GeSn2 (space group P-3m1) was studied in GFN1-xTB (tight binding), where its V/N equals 30 Å3/atom.
Ge$_5$Si$_4$Sn (space group I$\bar{4}$m2) was studied in GFN1-xTB (tight binding), where its bulk modulus B equals 74 GPa.